r²SCAN run on Na2ZnO2 [P21/c] finished: formation energy per atom = -1.5 eV atom⁻¹ [observed: Na2ZnO2 (phase not stated): formation enthalpy -1.63 eV/atom (298 K)]
r2SCAN+rVV10 run on Sc3Be3SiAs [R3m] finished: formation energy per atom = -0.7 eV atom⁻¹
r²SCAN run on CuGaSi2As4 [I-42m] finished: formation energy per atom = -0.2 eV atom⁻¹
r2SCAN+rVV10 run on NaCuZnTe2 [P3m1] finished: formation energy per atom = -0.5 eV atom⁻¹
HSE06+D3 run on TaNbO4Br2 [Cm] finished: formation energy per atom = -2.2 eV atom⁻¹
r²SCAN run on Ba2Nb5O8N [P4/mmm] finished: formation energy per atom = -2.7 eV atom⁻¹
r2SCAN+rVV10 run on 3R-MoSeS [R3m] finished: formation energy per atom = -0.9 eV atom⁻¹
r2SCAN+rVV10 run on orthorhombic As2O5 finished: formation energy per atom = -1.3 eV atom⁻¹ [observed: formation enthalpy -924.9 kJ/mol]
r2SCAN+rVV10 run on ThCr2Si2-type SrCo2P2 finished: formation energy per atom = -0.9 eV atom⁻¹
r2SCAN+rVV10 run on Ra4PtSe3 [P4/mmm] finished: formation energy per atom = -1.8 eV atom⁻¹
r²SCAN run on YPtAs [F-43m] finished: formation energy per atom = -1.0 eV atom⁻¹
r²SCAN run on Mo2CuB3 [P-6m2] finished: formation energy per atom = -0.1 eV atom⁻¹
r2SCAN+rVV10 run on HfTe6Cl6 [Pbcm] finished: formation energy per atom = -1.0 eV atom⁻¹
optB86b-vdW run on CaSeO3 [P21/m] finished: formation energy per atom = -2.0 eV atom⁻¹
r2SCAN+rVV10 run on Tl4SnS3 [I4/mcm] finished: formation energy per atom = -0.4 eV atom⁻¹
r²SCAN run on Sr2CaMgSn2 [P-4m2] finished: formation energy per atom = -0.7 eV atom⁻¹